With r2SCAN meta-GGA, we obtain for Ge3MoO8 (C2/m) a formation energy of -1.82 eV atom⁻¹.
With r²SCAN+rVV10, we obtain for Sb2SiS5 (I4mm) a formation energy of -0.26 eV atom⁻¹.
Calculations on LiBeSc5V2N8 (P3m1) with r2SCAN meta-GGA yield a formation energy of -1.68 eV atom⁻¹.
With r²SCAN+rVV10, we obtain for Sn2F (Cmmm) (ISPIN = 1) a formation energy of -1.11 eV atom⁻¹.
With r2SCAN meta-GGA, we obtain for TiRu2O6 (P2_1/c) a formation energy of -1.89 eV atom⁻¹.
With r2SCAN meta-GGA, we obtain for Mn5FeIr3 (Cmcm) a formation energy of -0.33 eV atom⁻¹.
With r²SCAN+U+rVV10, we obtain for VSeF2 (P1) a formation energy of -2.21 eV atom⁻¹.
With r²SCAN+U, we obtain for Cu2NiCl6 (C2/m) a formation energy of -0.80 eV atom⁻¹.
With r2SCAN meta-GGA, we obtain for ZrNbWN5 (C2/m) a formation energy of -0.99 eV atom⁻¹.
Calculations on MnFeB4 (Cmmm) with r2SCAN meta-GGA yield a formation energy of -0.12 eV atom⁻¹.
Calculations on Cu8P7 (P-3m1) (ISPIN = 1) with r²SCAN+rVV10 yield a formation energy of 0.00 eV atom⁻¹.
With r²SCAN+U, we obtain for RaLaV2O6 (P4/nmm) a formation energy of -3.04 eV atom⁻¹.
Calculations on NbVO4F2 (P3) with r²SCAN+rVV10 yield a formation energy of -2.87 eV atom⁻¹.
Calculations on Zn2MoO5 (C2) with r2SCAN meta-GGA yield a formation energy of -1.84 eV atom⁻¹.
With r2SCAN meta-GGA, we obtain for Fe2CuGe (P-3m1) a formation energy of -0.03 eV atom⁻¹.
With r2SCAN meta-GGA, we obtain for ordered Ba0.5Ca0.5SnSb2 (P2_1/m) a formation energy of -0.59 eV atom⁻¹.
Calculations on Cu2Be2GeO5 (Ibam) with r2SCAN meta-GGA yield a formation energy of -1.80 eV atom⁻¹.
Calculations on SiBr (silicon monobromide) (P-3m1) with r2SCAN meta-GGA yield a formation energy of -0.50 eV atom⁻¹.
Calculations on Mg3(PO4)2 (magnesium orthophosphate) (Cmce) with r2SCAN meta-GGA yield a formation energy of -2.80 eV atom⁻¹. Experiment gives Mg3(PO4)2 (P21/c) a formation enthalpy of -3780.7 kJ/mol (298 K).
With r²SCAN+rVV10, we obtain for RuWO6 (P-1) a formation energy of -1.53 eV atom⁻¹.
Calculations on Mn2O3 (manganic oxide) (R-3) with r²SCAN+U yield a formation energy of -1.99 eV atom⁻¹. When Mn2O3 (cubic, Ia-3) is measured, the formation enthalpy is -958 kJ/mol (298 K).
With r2SCAN meta-GGA, we obtain for MnFeHfN3 (Pnma) (ISPIN = 1) a formation energy of -0.65 eV atom⁻¹.
With r2SCAN meta-GGA, we obtain for In2Al (P-3) a formation energy of 0.02 eV atom⁻¹.
Calculations on Rh2Se3 (Pbcn) with r²SCAN+rVV10 yield a formation energy of -0.52 eV atom⁻¹.